DFT results

PBEsol run on mitrofanovite Pt3Te4, Lu_{Pt} center (next to 6 Te), substitution level 1/21 (remark: doubtful) finished: substitutional energy = -0.4 eV
PET-OMat-S (machine-learned potential) run on chalcopyrite CdGeP2 (I-42d), Sn substituting for P, 1 in 16 finished: substitutional energy = 1.2 eV
r2SCAN run on TaIrCo4 (F-43m, no. 216), Rh_{Co} center, substitution level 1/16 (remark: doubtful) finished: substitutional energy = 0.4 eV
PBEsol run on Nb5Ru (C2/m, no. 12), Mo_{Nb} center (site 1 of 3), substitution level 1/20 finished: substitutional energy = 0.3 eV
r²SCAN+D3(BJ)-ATM run on W3O8 (P2/c), Mo substituting for W (site 1 of 2), 1 in 12 (remark: doubtful: the cells may be in different spin or electronic states, so their differences needn't come from the stated change) finished: substitutional energy = -1.0 eV
PBEsol run on TaNi6In (P4/mmm, no. 123), Co_{Ni} center (next to 2 In, 8 Ni and 2 Ta), substitution level 1/24 finished: substitutional energy = 0.4 eV
optPBE-vdW run on HfPd2In (P4/mmm), Al substituting for In, under +1.6% of biaxial strain in the (001) plane (on the ordered crystal's own axes), 1 in 8 (remark: doubtful: it includes the strain energy of another functional's geometry) finished: substitutional energy = -0.2 eV
r2SCAN run on chalcopyrite CdSiAs2 (I-42d), Ni substituting for Si, 1 in 10 finished: substitutional energy = 1.7 eV
r2SCAN run on LaCr4Cu3O12 (Im-3), Cl substituting for O, 1 in 24 (remark: doubtful) finished: substitutional energy = 2.5 eV
HSE06 run on SrRu2IrGa4 (R-3m, no. 166), Mn_{Ir} center, substitution level 1/4 (remark: doubtful) finished: substitutional energy = 0.6 eV
r2SCAN run on Cu2O (Pn-3m), Te substituting for Cu, 1 in 16 finished: substitutional energy = 1.2 eV
N12 run on perovskite YGaO3, Cd_{Ga} center, substitution level 1/8 (remark: doubtful: it includes the strain energy of another functional's geometry) finished: substitutional energy = 4.7 eV